[PBE] Ga2AlAs2Sb (space group Imm2), neutral As vacancy (next to 4 Ga), 30-atom cell, from the pure elements: formation enthalpy = 3.1 eV
[PBE] RbLuOS (space group R3m), neutral Rb interstitial, 28-atom cell: total magnetic moment per cell = 0.926 Bohr magnetons, highest spin magnetic moment among all atomic sites = 0.025 Bohr magnetons
[rVV10] niobium tungsten telluride (NbWTe4) (space group Cm), 2D form, 3 layers: E_vac − EF = 5.1 eV
[PBEsol] beryllium (Be) (space group P63/mmc), B_i^× center, 72-atom cell, from the pure elements (remark: doubtful): formation enthalpy = 3.6 eV